Computed values

crystal, symmetry, system, functional, result
Cd4HgSe5, I-4m2, -, r2SCAN meta-GGA, calculated band-gap energy 0.6 eV
Ta2WCN2, #8, -, PET-MAD-S 1.6 (machine-learned potential), lowest optical phonon frequency at Γ (imaginary shown as negative) 151.6 cm-1
Sc4BiSb3S4, I4mm, -, GGA-PBEsol, density of states within about 0.4 eV of the Fermi energy 0.414 states/eV per atom; Hill shear modulus 39.13 GPa; E_VRH 97.42 GPa; second-order elastic constant C11 155.7 GPa; second-order elastic constant C12 44.38 GPa; second-order elastic constant C13 19.60 GPa
BeZnGe2As4, I-4, -0.5% uniaxial strain along [110], SevenNet-l3i5+D3(BJ) (machine-learned potential), lowest optical phonon frequency at Γ (imaginary shown as negative) 70.44 cm-1
GeSiC, #156, "-3% [0001] uniaxial strain, lateral dimensions fixed", DFT-LDA, density of states within about 0.2 eV of the Fermi energy 0.181 states/eV per atom
CdZn2S3, #156, -, PBE0@PBE, calculated smallest direct gap 3.307 eV
Ag4Si, #229, -, AM05, heat of formation 0.3 eV per atom
ScRuRhGa, #216, -, MS0, volume 15 Å^3/atom
Y2CuAgSn, #38, at 2 gigapascals, GGA-PBEsol, density of states within about 0.2 eV of the Fermi energy 0.707 states/eV per atom
Pb4GeTe5, I4/mmm, -, MACE-MPA-0 (machine-learned potential), lowest optical phonon frequency at Γ (imaginary shown as negative) -109.4 cm-1
Ca2PdNiZn, Imm2, -, PET-MAD-S 1.6 (machine-learned potential), lowest optical phonon frequency at Γ (imaginary shown as negative) 105.3 cm-1
Li4CuAsBrCl, #44, -, GGA-PBEsol, heat of formation -0.9 eV per atom